{"formula": "rhombohedral intermetallic NaLi6Sc", "sg": "R-3m", "xc": "PET-OMat-S (machine-learned potential)", "isotropic shear modulus μ (Hill approximation) [GPa]": 4.11, "Young's modulus E in the Hill approximation [GPa]": 11.33, "elastic tensor component C11 [GPa]": 25.37, "elastic tensor component C12 [GPa]": 13.82, "elastic tensor component C13 [GPa]": 8.59, "elastic tensor component C33 [GPa]": 25.75}
{"formula": "HfZr2Ni3Sn3", "sg": "Imm2", "xc": "SevenNet-0 (machine-learned potential)", "isotropic shear modulus μ (Hill approximation) [GPa]": 30.82, "Young's modulus E in the Hill approximation [GPa]": 85.12}
{"formula": "cubic Hg4TeSe3", "sg": "P-43m", "xc": "Stillinger-Weber (force field)", "isotropic shear modulus μ (Hill approximation) [GPa]": 17.40, "Young's modulus E in the Hill approximation [GPa]": 46.68, "maximum zone-centre phonon frequency ω_max of the modelled cell [cm^-1]": 210.7, "ΔE_mix vs. F-43m HgSe and F-43m HgTe [meV/atom]": 6.603, "Poisson's ratio (Hill)": 0.341, "longitudinal sound velocity vl (polycrystalline) [km/s]": 2.965}
{"formula": "cubic ZnHg3Te4 (zinc mercury telluride)", "sg": "P-43m", "xc": "PBEsol", "remark": "doubtful: the k-mesh, or the interpolation on it, may be too coarse", "isotropic shear modulus μ (Hill approximation) [GPa]": 12.54, "Young's modulus E in the Hill approximation [GPa]": 34.39, "Poisson's ratio (Hill)": 0.371, "longitudinal sound velocity vl (polycrystalline) [km/s]": 2.869, "transverse acoustic velocity vT in polycrystalline form [km/s]": 1.300, "Debye characteristic temperature from elastic data [K]": 136.2}
{"formula": "triclinic Hg2Mg3ZnSe6 (mercury magnesium zinc selenide)", "sg": "P1", "xc": "MACE-MPA-0 (machine-learned potential)", "isotropic shear modulus μ (Hill approximation) [GPa]": 16.83, "Young's modulus E in the Hill approximation [GPa]": 44.82, "maximum zone-centre phonon frequency ω_max of the modelled cell [cm^-1]": 263.1, "ΔE_mix vs. Imm2 HgZn2Se3 and Imm2 HgMg2Se3 [meV/atom]": 4.234}
{"formula": "tetragonal KLiSnN2 (potassium lithium tin nitride)", "sg": "P-4m2", "xc": "PET-OMat-S (machine-learned potential)", "isotropic shear modulus μ (Hill approximation) [GPa]": 21.27, "Young's modulus E in the Hill approximation [GPa]": 56.16, "elastic tensor component C11 [GPa]": 120.9, "elastic tensor component C12 [GPa]": 32.35, "elastic tensor component C13 [GPa]": 23.94, "elastic tensor component C33 [GPa]": 78.39}
{"formula": "orthorhombic Ga2PAs", "sg": "Pmn2_1", "xc": "GFN1-xTB (tight binding)", "isotropic shear modulus μ (Hill approximation) [GPa]": 33.75, "Young's modulus E in the Hill approximation [GPa]": 85.91, "Poisson's ratio (Hill)": 0.273, "Vickers hardness predicted by an empirical model [GPa]": 5.096, "longitudinal sound velocity vl (polycrystalline) [km/s]": 4.960, "transverse acoustic velocity vT in polycrystalline form [km/s]": 2.772}
{"formula": "monoclinic HfZrBr8 (hafnium zirconium bromide)", "sg": "P2", "xc": "MACE-MPA-0+D3(BJ) (machine-learned potential)", "isotropic shear modulus μ (Hill approximation) [GPa]": 7.12, "Young's modulus E in the Hill approximation [GPa]": 17.64, "maximum zone-centre phonon frequency ω_max of the modelled cell [cm^-1]": 283.5, "Poisson's ratio (Hill)": 0.239}
{"formula": "monoclinic YSc2In2N5 (yttrium scandium indium nitride)", "sg": "C2/m", "xc": "SevenNet-l3i5+D3(BJ) (machine-learned potential)", "isotropic shear modulus μ (Hill approximation) [GPa]": 96.58, "Young's modulus E in the Hill approximation [GPa]": 246.1, "Poisson's ratio (Hill)": 0.274, "longitudinal sound velocity vl (polycrystalline) [km/s]": 6.991, "transverse acoustic velocity vT in polycrystalline form [km/s]": 3.900, "Debye characteristic temperature from elastic data [K]": 556.9}
{"formula": "trigonal GaInN2 (gallium indium nitride)", "sg": "P3m1", "xc": "r2SCAN", "isotropic shear modulus μ (Hill approximation) [GPa]": 74.70, "Young's modulus E in the Hill approximation [GPa]": 193.9, "elastic tensor component C11 [GPa]": 259.9, "elastic tensor component C12 [GPa]": 109.9, "elastic tensor component C13 [GPa]": 96.10, "elastic tensor component C33 [GPa]": 320.7}
{"formula": "monoclinic Ba3CdInSb4 (barium cadmium indium antimonide)", "sg": "Cm", "xc": "SevenNet-0 (machine-learned potential)", "isotropic shear modulus μ (Hill approximation) [GPa]": 8.48, "Young's modulus E in the Hill approximation [GPa]": 22.81, "maximum zone-centre phonon frequency ω_max of the modelled cell [cm^-1]": 123.2}
{"formula": "tetragonal Pb2Sn2SeS3", "sg": "P4/mmm", "xc": "PET-MAD-S 1.6 (machine-learned potential)", "isotropic shear modulus μ (Hill approximation) [GPa]": 27.05, "Young's modulus E in the Hill approximation [GPa]": 69.52, "maximum zone-centre phonon frequency ω_max of the modelled cell [cm^-1]": 118.0, "Poisson's ratio (Hill)": 0.285, "longitudinal sound velocity vl (polycrystalline) [km/s]": 3.729, "transverse acoustic velocity vT in polycrystalline form [km/s]": 2.044}
{"formula": "orthorhombic Al2In5P6As", "sg": "Imm2", "xc": "PET-OMat-S (machine-learned potential)", "isotropic shear modulus μ (Hill approximation) [GPa]": 33.86, "Young's modulus E in the Hill approximation [GPa]": 86.03}
{"formula": "rhombohedral MgInAlO4 (magnesium indium aluminum oxide)", "sg": "R3m", "xc": "MACE-MPA-0 (machine-learned potential)", "isotropic shear modulus μ (Hill approximation) [GPa]": 66.61, "Young's modulus E in the Hill approximation [GPa]": 174.6, "elastic tensor component C11 [GPa]": 236.2, "elastic tensor component C12 [GPa]": 119.5, "elastic tensor component C13 [GPa]": 104.1, "elastic tensor component C33 [GPa]": 257.4}
{"formula": "monoclinic Pt3Pd5Ge4Si4", "sg": "Pm", "xc": "PET-OMat-S (machine-learned potential)", "isotropic shear modulus μ (Hill approximation) [GPa]": 51.19, "Young's modulus E in the Hill approximation [GPa]": 136.8, "maximum zone-centre phonon frequency ω_max of the modelled cell [cm^-1]": 371.7, "ΔE_mix vs. Pm Pt2GeSi and Pm Pd2GeSi [meV/atom]": -12.43}
{"formula": "rhombohedral In2Al3As5 (indium aluminum arsenide)", "sg": "R3m", "xc": "PET-OMat-S (machine-learned potential)", "isotropic shear modulus μ (Hill approximation) [GPa]": 32.70, "Young's modulus E in the Hill approximation [GPa]": 82.55, "elastic tensor component C11 [GPa]": 105.6, "elastic tensor component C12 [GPa]": 35.58, "elastic tensor component C13 [GPa]": 29.63, "elastic tensor component C33 [GPa]": 119.7}